Calculated properties

| Compound | Symmetry | Case | Method | Largest displacement of a host atom [Å] |
|---|---|---|---|---|
| Fe | I4/mmm | B$_{i}^{0}$ center, 32 atoms/cell | PBE | 0.184 |